First-principles data

Formula; Space group; System; Theory; Remark; Hole mass (harmonic mean over directions) [m_e]
CO₂; C2/m, No. 12; -; DFT-HSE06; doubtful; 1.888
K3SiH7; P4/mbm; -; DFT (LDA); -; 1.835
zirconium hafnium oxide Zr₃HfO₈; Pmm2, No. 25; -; DFT-r2SCAN; doubtful; 1.607
β-BiNbO₄; -; biaxially strained by -1% in the (010) plane; DFT-PBEsol; doubtful; 1.270